[r²SCAN on r²SCAN+rVV10 geometries] vacuum-separated Hf0.5Zr0.5O2 (111) slab containing 5 cation planes and constructed from the non-centrosymmetric orthorhombic structure (space group Pca2_1), polar c axis, layer-by-layer Hf/Zr ordering, 4 adsorbed H2O per face per 45 Å² surface unit cell (remark: not checked against measurements; includes the effect of the field from its faces' net charge): excess energy per surface area (mean of both faces, relative to the crystal and free H2O at 0 K) = -0.219 J/m², energy relative to the bulk monoclinic (P21/c) phase and free H2O at 0 K = -7.5 meV per cation
[PBEsol on r²SCAN+rVV10 geometries] a free-standing (111) film of 5 cation layers cut from non-polar orthorhombic (Pbcn) HfO2, indexed on a 4.9 × 5.7 × 5.2 Å cell, at -1.5% biaxial strain, bare (remark: not checked against measurements; the film left that phase as it relaxed, and what it became depends on the search): excess energy per surface area (mean of both faces, relative to the equally strained crystal) = 1.033 J/m², energy relative to the bulk monoclinic (P21/c) phase without strain = 451.2 meV per cation, magnitude of the difference between its faces' vacuum levels = 0.00 eV
[r²SCAN on r²SCAN+rVV10 geometries] vacuum-separated ZrO2 (111) slab containing 5 cation planes and constructed from the non-centrosymmetric orthorhombic structure (space group Pca2_1), polar axis [001], 1 added O (peroxo) per side per 46 Å² cell (remark: not checked against measurements; includes the effect of the field from its faces' net charge; it may have no barrier to the lower form; only metastable): excess energy per surface area (mean of both faces, relative to the crystal and free O2 at 0 K) = 1.467 J/m², energy relative to the bulk monoclinic (P21/c) phase and free O2 at 0 K = 469.0 meV per cation, energy change from the bare film (per O added as a peroxide, taking up O2, negative if favorable) = 0.339 eV